First-principles data

Crystal, Space group, Case, Method, Remark, Result
AgSbF₂Br₂, P4mm, -0.5% biaxial strain in the (001) plane, PBE+D3(BJ), -, relative change in the (001) interplanar spacing 0.936 %
Pb₄HgSnS₆, P3̄m1, -, DFT-LDA, doubtful: it includes the strain energy of another functional's geometry, ΔHf -0.68 eV/atom
CuGa₂SiN₄, P6̄m2, -, DFT (PBEsol), -, "near-Fermi-level density of states (DOS, window half-width ≈ 0.2 eV) 0.172 states/eV per atom"
W₂CSi, R3̄m, at 4.5 GPa, DFT (PBE), -, calculated bandgap energy 0.00 eV
TaTe₂, R3̄m, +1.5% uniaxial strain along [11-20], DFT-LDA, without LO-TO splitting, top zone-centre optical mode 218 cm⁻¹
ordered WS₀.₇₅Se₁.₂₅, P3m1, +2% biaxial strain in the (0001) plane, r²SCAN+D3(BJ), -, relative change in the (0001) interplanar spacing -0.794 %
MgCoO₂, P3m1, -, PET-OMat-S (machine-learned potential), not the ground state, volume per atom 12.3 Å^3/atom
BaAgNiP₂, I4̄m2, -, DFT (PBEsol), -, a-axis lattice constant 4.115 Å; unit cell dimension c 11.53 Å; density ρ 6.223 g/cm^3; mean nearest-neighbor separation 2.592 Å